Hf4CO [P21/c] by r2SCAN => bulk modulus B 181 GPa
orthorhombic intermetallic TiCuAl(011) [No. 38] by r2SCAN => γ_surf 1.9 J/m2
rhombohedral NiGeF₆ [No. 148], neutral Ge monovacancy (V(Ge)) by r2SCAN => ΔM_tot per vacancy 0.00 μB
ThMn2Si2 [I4/mmm] by r2SCAN => net magnetization 0.0 μ_B/atom
trigonal NiAsO₃ [No. 162] by r2SCAN+U+rVV10 => calculated band-gap energy 2.5 eV
Li4Mn3Ti5O16 [P21] by r2SCAN+U => bulk modulus B 122 GPa
hexagonal Zr₂GeN(21-30) [No. 194] by r2SCAN => γ_surf 1.6 J/m2
tetragonal intermetallic Ti₂Zn₂In [No. 83] by r2SCAN+rVV10 => calculated band-gap energy 0.0 eV